Simulation summary

CH2NH2 on tetragonal MoSi2(112) with Si termination by rev-vdW-DF2 → d(C_ads–Si_surf), shortest 1.96 Å, d(N_ads–Si_surf), shortest 2.11 Å, C-H bond length of the adsorbed species 1.10 Å, C-N bond length of the adsorbed species 1.49 Å, N-H bond length of the adsorbed species 1.03 Å
C2_ad on the mixed Co–Si termination of CoSi(100) already covered by Si adatoms at an areal density of 13.7 nm⁻², A = 1.17 nm² by rev-vdW-DF2 (remark: the surface itself rearranges; the layer rearranges into a higher form than its reference, and a lower one may exist) → d(C_ads–Si_surf), shortest 1.87 Å, carbon–carbon bond length in the adsorbate 1.40 Å
CH3CH2C adsorbed on Si-terminated ZrSi2(021) (axes c < a < b) by rev-vdW-DF2 → d(C_ads–Si_surf), shortest 1.89 Å, d(C_ads–Zr_surf), shortest 2.53 Å, maximum C-C bond length within the adsorbate 1.56 Å, maximum C–H bond distance in the adsorbate 1.11 Å
CH3C(C)OH on CsCl-structured RuSi(110), mixed Ru/Si termination by rev-vdW-DF2 → d(C_ads–Si_surf), shortest 1.83 Å, d(C_ads–Ru_surf), shortest 2.09 Å, maximum C-C bond length within the adsorbate 1.49 Å, C-H bond length of the adsorbed species 1.10 Å, C-O bond length of the adsorbed species 1.34 Å, O-H bond length of the adsorbed species 0.99 Å